| Formula | Space group | Functional | Remark | Result |
|---|---|---|---|---|
| TiSnSe4 | Imma | MACE-MPA-0 (machine-learned potential) | - | arithmetic mean of the Voigt and Reuss shear moduli 14.08 GPa; Young's modulus E in the Hill approximation 35.93 GPa; Poisson's ratio (Hill) 0.276; longitudinal sound velocity vl (polycrystalline) 2.978 km/s; transverse elastic wave velocity in the polycrystal 1.657 km/s; Debye characteristic temperature from elastic data 185.4 K |
| Mg8ZnCdO10 | C2/m | SevenNet-0+D3(BJ) (machine-learned potential) | - | arithmetic mean of the Voigt and Reuss shear moduli 83.54 GPa; Young's modulus E in the Hill approximation 211.3 GPa; highest Γ-point phonon frequency of the simulation cell 616.7 cm-1; ΔH_mix relative to Mg₄ZnO₅ (Immm) and Mg₄CdO₅ (Immm) 1.066 meV atom⁻¹; Poisson's ratio (Hill) 0.265; longitudinal sound velocity vl (polycrystalline) 7.620 km/s |
| In2Ga3PAs4 | R3m | PBEsol | - | arithmetic mean of the Voigt and Reuss shear moduli 35.36 GPa; Young's modulus E in the Hill approximation 89.72 GPa; second-order elastic constant C11 116.5 GPa; second-order elastic constant C12 40.97 GPa; second-order elastic constant C13 34.12 GPa; second-order elastic constant C33 129.9 GPa |
| Pb1 Sn4 | I4̄m2 | PBEsol | - | arithmetic mean of the Voigt and Reuss shear moduli 17.29 GPa; Young's modulus E in the Hill approximation 45.07 GPa; second-order elastic constant C11 64.06 GPa; second-order elastic constant C12 20.43 GPa; second-order elastic constant C13 30.02 GPa; second-order elastic constant C33 54.27 GPa |
| C2 Hf1 N3 Nb2 Ti2 | Imm2 | PET-OMat-S (machine-learned potential) | - | arithmetic mean of the Voigt and Reuss shear moduli 149.2 GPa; Young's modulus E in the Hill approximation 377.2 GPa; highest Γ-point phonon frequency of the simulation cell 672.7 cm-1; ΔH_mix relative to Ti₃Nb₂C₂N₃ (Imm2) and Hf₃Nb₂C₂N₃ (Imm2) 19.40 meV atom⁻¹; Poisson's ratio (Hill) 0.264; longitudinal sound velocity vl (polycrystalline) 7.614 km/s |
| Th2Ag | I4/mcm | PET-MAD-S 1.6 (machine-learned potential) | - | arithmetic mean of the Voigt and Reuss shear moduli 24.71 GPa; Young's modulus E in the Hill approximation 66.52 GPa; second-order elastic constant C11 106.5 GPa; second-order elastic constant C12 61.74 GPa; second-order elastic constant C13 47.11 GPa; second-order elastic constant C33 123.0 GPa |
| Al1 N3 Sc2 | Immm | PET-OMat-S (machine-learned potential) | - | arithmetic mean of the Voigt and Reuss shear moduli 146.7 GPa; Young's modulus E in the Hill approximation 356.8 GPa; Poisson's ratio (Hill) 0.216; longitudinal sound velocity vl (polycrystalline) 9.882 km/s; transverse elastic wave velocity in the polycrystal 5.947 km/s; Debye characteristic temperature from elastic data 891.3 K |
| As1 S3 Sb1 Y4 | P6̄m2 | r2SCAN | doubtful: differences from other cells or methods may come from unequal k-meshes, smearings or other settings | arithmetic mean of the Voigt and Reuss shear moduli 35.72 GPa; Young's modulus E in the Hill approximation 90.99 GPa; second-order elastic constant C11 116.1 GPa; second-order elastic constant C12 53.89 GPa; second-order elastic constant C13 34.15 GPa; second-order elastic constant C33 127.0 GPa |
| Ca5 La3 Sr6 | Pm | PET-OMAD-S (machine-learned potential) | - | arithmetic mean of the Voigt and Reuss shear moduli 7.24 GPa; Young's modulus E in the Hill approximation 18.92 GPa; highest Γ-point phonon frequency of the simulation cell 156.2 cm-1; ΔH_mix relative to Sr₃Ca₄ (R3m) and Sr₃La₄ (R3m) 73.96 meV atom⁻¹ |
| ordered AlSb₀.₇₅As₀.₂₅ | P4̄3m | MACE-MPA-0 (machine-learned potential) | - | arithmetic mean of the Voigt and Reuss shear moduli 26.69 GPa; Young's modulus E in the Hill approximation 69.04 GPa; highest Γ-point phonon frequency of the simulation cell 301.6 cm-1; ΔH_mix relative to AlAs (F4̄3m) and AlSb (F4̄3m) 23.81 meV atom⁻¹; Poisson's ratio (Hill) 0.293; empirically estimated Vickers hardness 4.031 GPa |
| C2 N1 P1 Zr6 | R3 | PET-OMAD-S (machine-learned potential) | - | arithmetic mean of the Voigt and Reuss shear moduli 86.76 GPa; Young's modulus E in the Hill approximation 219.6 GPa; highest Γ-point phonon frequency of the simulation cell 564.4 cm-1; ΔH_mix relative to Zr₃CN (R3c) and Zr₃CP (R3c) 13.18 meV atom⁻¹ |
| Co3 Fe3 Ni3 Pd1 Pt2 | Pm | EAM (force field) | - | arithmetic mean of the Voigt and Reuss shear moduli 49.34 GPa; Young's modulus E in the Hill approximation 135.2 GPa; highest Γ-point phonon frequency of the simulation cell 292.4 cm-1; Poisson's ratio (Hill) 0.370; longitudinal sound velocity vl (polycrystalline) 4.497 km/s; transverse elastic wave velocity in the polycrystal 2.040 km/s |
| Zn4Se3Te | Amm2 | Stillinger-Weber (force field) | - | arithmetic mean of the Voigt and Reuss shear moduli 33.45 GPa; Young's modulus E in the Hill approximation 87.35 GPa; Poisson's ratio (Hill) 0.306; longitudinal sound velocity vl (polycrystalline) 4.731 km/s; transverse elastic wave velocity in the polycrystal 2.502 km/s; Debye characteristic temperature from elastic data 287.4 K |
| Al1 Ga2 In3 S2 Se4 | Cm | PET-OMat-S+D3(BJ) (machine-learned potential) | - | arithmetic mean of the Voigt and Reuss shear moduli 14.64 GPa; Young's modulus E in the Hill approximation 37.30 GPa; highest Γ-point phonon frequency of the simulation cell 399.7 cm-1; ΔH_mix relative to In₂GaSe₂S (Cm) and Al₂GaSe₂S (Cm) -8.423 meV atom⁻¹ |
| Al6 In3 Zn1 | P1 | MACE-MPA-0 (machine-learned potential) | - | arithmetic mean of the Voigt and Reuss shear moduli 8.76 GPa; Young's modulus E in the Hill approximation 24.75 GPa; highest Γ-point phonon frequency of the simulation cell 288.1 cm-1; Poisson's ratio (Hill) 0.413; longitudinal sound velocity vl (polycrystalline) 3.562 km/s; transverse elastic wave velocity in the polycrystal 1.371 km/s |
| ordered CdTe₀.₅Se₀.₅ | P4̄m2 | PBE | - | arithmetic mean of the Voigt and Reuss shear moduli 14.36 GPa; Young's modulus E in the Hill approximation 38.68 GPa; ΔH_mix relative to CdTe (F4̄3m) and CdSe (F4̄3m) 13.55 meV atom⁻¹; Poisson's ratio (Hill) 0.347; longitudinal sound velocity vl (polycrystalline) 3.367 km/s; transverse elastic wave velocity in the polycrystal 1.629 km/s |